Computed values

## In [No. 139]
PBE+D3 results
electronic DOS in a window of about ±0.2 eV centered on the Fermi energy: 0.452 states/eV per atom
⟨vF⟩: 14.74 10⁵ m/s
polycrystalline shear modulus in the Voigt-Reuss-Hill approximation: 4.60 GPa
isotropic Young's modulus in the Voigt–Reuss–Hill (VRH) scheme: 13.27 GPa
c11: 47.24 GPa
c12: 33.61 GPa
lab value: shear modulus 3.68 GPa (A6), Young's modulus 10.8 GPa (in tension), C11 44.5 GPa (single crystal, 293 K), C12 40.06 GPa (bct, single crystal, 300 K)

## ordered Sn₀.₁Ge₀.₉ [No. 160]
r²SCAN results
remark: doubtful: the k-mesh, or the interpolation on it, may be too coarse
electronic DOS in a window of about ±0.2 eV centered on the Fermi energy: 0.021 states/eV per atom

## Ni₃Cu₃Sn₂ [No. 25]
PBEsol results
electronic DOS in a window of about ±0.2 eV centered on the Fermi energy: 0.549 states/eV per atom

## Ti₂Mo₂CN [No. 119]
RPBE results
electronic DOS in a window of about ±0.2 eV centered on the Fermi energy: 0.832 states/eV per atom

## Zr₂TiNiSi₄ [No. 6]
PBE results
electronic DOS in a window of about ±0.2 eV centered on the Fermi energy: 0.501 states/eV per atom
polycrystalline shear modulus in the Voigt-Reuss-Hill approximation: 48.26 GPa
isotropic Young's modulus in the Voigt–Reuss–Hill (VRH) scheme: 129.9 GPa

## δ′-Ti₂N [No. 141]
LDA results
electronic DOS in a window of about ±0.2 eV centered on the Fermi energy: 0.397 states/eV per atom

## RbYCuN₂ [No. 115]
PBE results
electronic DOS in a window of about ±0.2 eV centered on the Fermi energy: 0.192 states/eV per atom
degree of spin polarisation around EF: 33.92 %
maximum local spin moment: 0.328 μ_B

## A15 Nb₃Sn [No. 223]
LAK results
electronic DOS in a window of about ±0.2 eV centered on the Fermi energy: 1.377 states/eV per atom

## Al₂GaN₂As [No. 156]
LDA results
electronic DOS in a window of about ±0.2 eV centered on the Fermi energy: 0.195 states/eV per atom

## CoCu₂Ni [No. 156]
r²SCAN results
electronic DOS in a window of about ±0.2 eV centered on the Fermi energy: 0.687 states/eV per atom
⟨vF⟩: 4.146 10⁵ m/s
degree of spin polarisation around EF: -57.68 %
maximum local spin moment: 1.908 μ_B

## YZrPt₄ [No. 216]
r²SCAN results
electronic DOS in a window of about ±0.2 eV centered on the Fermi energy: 0.582 states/eV per atom

## HfMoN₂ [No. 164]
r²SCAN results
electronic DOS in a window of about ±0.2 eV centered on the Fermi energy: 0.278 states/eV per atom
⟨vF⟩: 3.887 10⁵ m/s

## SnCd₂Se₃ [No. 139]
LDA results
electronic DOS in a window of about ±0.2 eV centered on the Fermi energy: 0.181 states/eV per atom

## ordered Al₀.₅Ga₀.₅P [No. 123]
WC results
electronic DOS in a window of about ±0.2 eV centered on the Fermi energy: 0.491 states/eV per atom
⟨vF⟩: 6.076 10⁵ m/s

## Ta₂Nb₂CN₃ [No. 187]
PBEsol results
remark: doubtful
electronic DOS in a window of about ±0.2 eV centered on the Fermi energy: 0.383 states/eV per atom

## NiCuAl [No. 8]
r²SCAN results
electronic DOS in a window of about ±0.2 eV centered on the Fermi energy: 0.486 states/eV per atom

## FeRhGe [No. 189]
PBEsol results
electronic DOS in a window of about ±0.2 eV centered on the Fermi energy: 0.710 states/eV per atom
degree of spin polarisation around EF: -61.32 %
maximum local spin moment: 2.662 μ_B

## Mg6LuHf [P-6m2]
PBE results
electronic DOS in a window of about ±0.2 eV centered on the Fermi energy: 0.620 states/eV per atom

## VSnSe₄, two-dimensional crystal, in-plane uniaxial ε = -1%, ⊥ shortest lattice translation
PBE results
electronic DOS in a window of about ±0.2 eV centered on the Fermi energy: 0.475 states/eV per atom

## TiSn₂ [No. 140], cell parameters taken from MnSn₂
PBE results
electronic DOS in a window of about ±0.2 eV centered on the Fermi energy: 0.821 states/eV per atom

## WO₂ [No. 136], cell parameters taken from GeO₂
PBEsol results
electronic DOS in a window of about ±0.2 eV centered on the Fermi energy: 0.525 states/eV per atom

## AgCuSn [No. 156], cell parameters taken from AgCuAl
PBEsol results
electronic DOS in a window of about ±0.2 eV centered on the Fermi energy: 0.238 states/eV per atom

## TiWN₂ [No. 123]
revTPSS results
electronic DOS in a window of about ±0.2 eV centered on the Fermi energy: 0.520 states/eV per atom
⟨vF⟩: 6.189 10⁵ m/s

## ordered Zr₀.₅Ti₀.₅Si₂ [No. 22], +2.4% strain along the [100] axis, no transverse cell relaxation
PBEsol results
electronic DOS in a window of about ±0.2 eV centered on the Fermi energy: 0.359 states/eV per atom